Q: What does r²SCAN + spin-orbit coupling give for ScFeCo2 (No. 166)?
A: The magnetic anisotropy constant is -0.41 MJ/m³ and the magnetic anisotropy energy is -0.047 meV per magnetic atom.

Q: What does r²SCAN give for Er on AlN(0001)?
A: The interface energy is 0.06 J/m².